## zinc-blende GaAs in F-43m, Cr on Ga's site, charge -1, spin 2, about Cs symmetry
HSE06 hybrid DFT results
integrated spin density summed over all As sites: -0.06 electrons
integrated spin density summed over all Cr sites: 3.91 electrons
integrated spin density summed over all Ga sites: 0.15 electrons